- Al2Lu (Fd-3m), randomly placed Lu atoms on Al sites, 5.9 per 100 lattice sites, or 9% of the Al sites: PBEsol typical Lu–Lu NN distance 3.28 Å, typical interatomic distance from lutetium to the closest aluminum atom 3.16 Å, typical Al–Al NN distance 2.70 Å